Simulation summary

| formula | system | method | intrinsic atomic orbital charge on In [e] | intrinsic atomic orbital charge on the malonate ligand [e] | mean intrinsic atomic orbital charge per water ligand [e] | intrinsic atomic orbital charge on the most positive H [e] |
|---|---|---|---|---|---|---|
| [In(C3H2O4)(H2O)4]+ in aqueous media | octahedral, singlet, ligand bound by 2 carboxyl O; ligand, in any protonation state: malonate | ωB97M-V/SMD//B3LYP-D4 with no outer waters | 1.67 | -1.41 | 0.19 | 0.446 |